Calculations on a neutral Zn vacancy (site 3 of 4) in HgZn2Te3 (Pm) (24-atom cell) with DFT-LDA yield a theoretical widest gap near the Fermi level of 0.676 eV and a theoretical gap between filled and empty levels of 0.000 eV.

With HSE, we obtain for Ga3NiRh2 (#123) a density of states within about 0.2 eV of the Fermi level of 0.385 states/eV per atom.

Calculations on W substituting for Ti in TiAg4 (C2/m) (1 in 6) with HSE yield a substitution energy of 3.67 eV.

Calculations on N-site C (C_N) (site 4 of 4) in VTi5N3 (#65) (1 in 12) with HSE yield a substitution energy of 1.79 eV.

Calculations on the PtMo(101) surface (#123) (4.5 Å film) with DFT-LDA yield a work function of 5.37 eV.

Calculations on Se-site As (AsSe) (site 1 of 3) in PdSe6Cl2 (#14) (1 in 24) with HSE yield a theoretical widest gap near the Fermi level of 1.356 eV, a theoretical gap between filled and empty levels of 1.356 eV, a net spin moment of the cell of 1 μB and a largest spin moment on one atom of 0.398 μB.

Calculations on a neutral vacancy on the Zr sublattice (VZr) (site 1 of 2) in Nb3TiZr2N6 (#156) (48-atom cell, from the pure elements) with r²SCAN+rVV10 yield a defect formation energy of 3.28 eV.

Calculations on Ni6PtGe (#187) with HISS yield a density of states within about 0.4 eV of the Fermi level of 0.335 states/eV per atom, a spin polarisation near the Fermi level of -31.04 % and a largest spin moment on one atom of 0.909 μB.

Calculations on a neutral vacancy on the Zn sublattice (VZn) (site 1 of 2) in AlZn3Ag12 (#123) (32-atom cell, from the pure elements) with MACE-MPA-0 (machine-learned potential) yield a defect formation energy of 0.79 eV.

With HSEsol, we obtain for Pt2YGe (#62) a density of states within about 0.4 eV of the Fermi level of 0.280 states/eV per atom.

Calculations on the hafnium monoboride(001) surface (#63) (9.6 Å film) with r²SCAN yield a density of states within about 0.2 eV of the Fermi level of 0.634 states/eV per atom.

With SevenNet-0 (machine-learned potential), we obtain for Ga3PAsSb (#36) a shear modulus (Hill average) of 22.25 GPa, a Young's modulus (Hill average) of 58.77 GPa, a Poisson's ratio (Hill average) of 0.321, a Vickers hardness (empirical estimate) of 3.359 GPa, a longitudinal speed of sound in a polycrystal of 4.133 km/s and a transverse speed of sound in a polycrystal of 2.122 km/s.

Calculations on Co2WVGe2 (#31) with r²SCAN+rVV10 yield a volume of 12.8 Å³ per atom.

Calculations on C-site P (PC) (site 1 of 8) in NbSi3C4 (#6) (1 in 16) with r²SCAN yield a density of states within about 0.4 eV of the Fermi level of 0.185 states/eV per atom.

With r²SCAN, we obtain for In-site Na (NaIn) in IGZO (#160) (1 in 7) a lattice constant a of 3.333 Å, a lattice constant c of 25.44 Å, a mean distance from the doped site to its 6 nearest neighbours of 2.363 Å and a change in volume per atom of 0.111 %.

With GGA-PBEsol, we obtain for the Al3Au2NiZrSc2(010) surface (#38) (18.7 Å film) a surface energy of 1.80 J/m².